Calculated properties

Crystal	Symmetry	Case	measured	Theory	Remark	Result
CsNbTeO6	#149	-	-	PBEsol	-	average volume per atom 18 A^3/atom
PtAgC4N4	#63	using the NiAgC4N4 cell parameters	-	r2SCAN+D3(BJ)	without LO-TO splitting	maximum zone-center phonon frequency (no LO-TO splitting) 2363 cm^-1
tetragonal scheelite BiVO4	-	uniaxially strained by +1% along [001]	unstrained BiVO4 (C2/c): static permittivity 68 (ceramic, microwave frequency)	r2SCAN+D3(BJ)	-	static ε_r 66
Hf4GeSi	#97	-	-	PBEsol	-	lowest zone-center optical phonon frequency (negative if imaginary) 101.0 cm^-1; ab-plane electron-phonon resistivity at room temperature 34.44 micro-ohm cm; phonon-limited electrical resistivity ρ_c at room temperature 13.39 micro-ohm cm; electron-phonon coupling constant λ 0.265; electron MFP at room temperature 9.005 nm
Ba2RuH6	Fm-3m	-	-	optB88-vdW	-	average volume per atom 14 A^3/atom
Ta2NbNi	#123	-	-	PBEsol	-	N(E) within ~0.2 eV of E_F 1.010 states/eV per atom; average v_F 3.598 10⁵ m/s; G_VRH 54.12 GPa; Young's modulus (Voigt–Reuss–Hill average) 149.3 GPa; elastic stiffness constant C11 269.7 GPa; elastic stiffness constant C12 212.1 GPa
HfTaW	#74	-	-	r2SCAN+SOC	-	average volume per atom 19 A^3/atom
CsRbLi2SnSe4	#3	-	-	HSE06	without LO-TO splitting	maximum zone-center phonon frequency (no LO-TO splitting) 352 cm^-1
YNi3Zn2	P6/mmm	-	-	MACE-MPA-0 (machine-learned potential)	-	elastic stiffness constant C44 56.96 GPa; Hill-averaged Poisson ratio 0.273; longitudinal wave velocity of the polycrystalline aggregate 4.968 km/s; transverse acoustic velocity v_T in polycrystalline form 2.777 km/s; Debye temperature derived from elastic moduli 374.7 K
MgAl2Se4	#111	-	-	EV93	-	mean high-frequency relative permittivity 5.045; polarization-averaged long-wavelength refractive index 2.246; optical anisotropy Δn (n_e − n_o) -0.087
MgPd2Al	#225	-	-	LDA	-	enthalpy of formation -0.9 eV atom⁻¹
SnSi3	#12	-	-	MACE-MPA-0 (machine-learned potential)	-	average volume per atom 24 A^3/atom